Computed values

Task: estimate the r2SCAN result for Sr₈Pd₃Pt₂ (space group Cmmm).
Answer: minimum Sr–Pt interatomic distance 3.17 Å and minimum Sr–Pd interatomic distance 3.19 Å

Q: What does r2SCAN give for Ti₂Cu₄GaAl (space group P4/mmm)?
A: The L* (CIELAB colour) is 68, the CIELAB red-green coordinate a* is 6, the b* coordinate in CIELAB colour space is 2 and the chroma C* is 6.

Task: estimate the r2SCAN result for CuAg8 (space group Immm).
Answer: L* (CIELAB colour) 96, CIELAB red-green coordinate a* -1, b* coordinate in CIELAB colour space 11 and chroma C* 11

Task: estimate the r2SCAN result for CdMnCr4S8 (space group F-43m).
Answer: energy above the ground-state hull 3 meV atom⁻¹, E_coh 4.05 eV atom⁻¹ and D_calc 3.97 g/cm³

Q: What does r2SCAN give for CoRh2 (space group P-3m1)?
A: The Co 3d PDOS at EF (states/eV/Co atom) is 1.04 and the Rh 4d PDOS at EF (states/eV/Rh atom) is 1.14.

Q: What does r2SCAN give for HfMn₂Ga₅ (space group I4/mmm)?
A: The net magnetization is 0.58 T and the spin polarization ratio at the Fermi level is -23 %.

Q: What does r²SCAN+U give for CeSmO₂Cl₂ (space group P4mm)?
A: The hole eff. mass (ab plane) is 18 mₑ.

Q: What does HSE06 give for Ti₄Ge(PO₄)₆ (space group R3)?
A: The theoretical band gap is 4.3 eV.

Q: What does r2SCAN give for SrGa₂Al (space group Pnma)?
A: The elastic tensor component C44 is 29.3 GPa, the elastic tensor component C55 is 46.0 GPa and the elastic tensor component C66 is 46.7 GPa.

Task: estimate the r2SCAN result for Mg3Ga2 (space group P4/mbm).
Answer: bulk elastic modulus 52 GPa

Task: estimate the HSE06 result for CsTbS₂ (space group R3̄m) (remark: 4f levels left out).
Answer: theoretical band gap 3.0 eV

Q: What does r²SCAN+rVV10 give for La₄GeAsN (space group Cmcm)?
A: The average Bader charge of La is 1.41 e, the average Bader charge of Ge is -2.02 e, the average Bader charge of As is -1.86 e and the average Bader charge of N is -1.78 e.

Q: What does r2SCAN give for LaPtAg (space group Cmcm)?
A: The mean atomic volume is 23 Å3/atom.

Task: estimate the r2SCAN result for LiIrAg₂H₆ (space group P3̄m1).
Answer: energy above the ground-state hull 74 meV atom⁻¹, E_coh 2.95 eV atom⁻¹, D_calc 5.72 g/cm³ and formation energy E_f calculated with spin–orbit coupling (SOC) -0.104 eV atom⁻¹

Task: estimate the r²SCAN+rVV10 result for Sr₅Sn₂Bi₆ (space group Pbam).
Answer: theoretical band gap in the presence of spin-orbit coupling 0.00 eV

Q: What does r2SCAN give for Pd₆CuZn₃ (space group P2₁/m)?
A: The intraband plasma frequency is 4.31 eV, the square root of the mean-square Fermi velocity is 7.08 ×10⁵ m/s, the figure of merit ρ0λ is 19.8 ×10⁻¹⁶ Ω m², the lowest Drude plasma frequency is 3.91 eV, the maximum Drude plasma frequency is 4.70 eV and the product of resistivity and electron mean free path along the most favourable axis is 17.0 ×10⁻¹⁶ Ω m².